HSE06 on r2SCAN geometries predicts that a Ga atom (neighbours O at 1.82, 1.85 and 1.86 Å; H at 1.67 Å; nearest metal Ga at 3.07 Å; 1.67 Å from the defect) at an O vacancy holding one H (charge 0; as H on metal; the missing O was bonded to 3 Ga; nearest metals Ga at 1.8 Å, Ga at 1.9 Å, Ga at 2.8 Å, Ga at 2.9 Å and Zn at 3.4 Å) in amorphous gallium zinc oxide with an atomic Ga:Zn ratio of 5:1 (remark: a learned potential made the glass; the structure isn't a minimum in HSE06; this form is never the stable one in HSE06) has a net s spin on the atom (in its PAW sphere) of 0.020 electrons, a net p spin on the atom (in its PAW sphere) of 0.035 electrons and a net d spin on the atom (in its PAW sphere) of 0.005 electrons.

HSE06 on r2SCAN geometries gives an O atom (neighbours Ga at 1.83 Å (which has 3 O), In at 2.10 Å (6 O), In at 2.21 Å (5 O); 3.01 Å from the defect) at an O vacancy (charge +1; the missing O was bonded to 2 In, 1 Ga and 1 Zn; nearest metals Ga at 1.6 Å, In at 2.2 Å, In at 2.3 Å, Zn at 2.6 Å and Ga at 3.2 Å) in a-InGaZnO (In:Ga:Zn = 3:1:1) (remark: a learned potential made the glass; the structure isn't a minimum in HSE06; it may ionize in a larger cell; this form is never the stable one in HSE06) a net s spin on the atom (in its PAW sphere) of 0.005 electrons and a net p spin on the atom (in its PAW sphere) of 0.041 electrons.